## Zn2MgO3 [P3m1], neutral vacant O site (Vac_O) (site 5 of 6), 36-atom cell, chemical potentials of the pure elements
SevenNet-0 (machine-learned potential) results
formation energy: 6.07 eV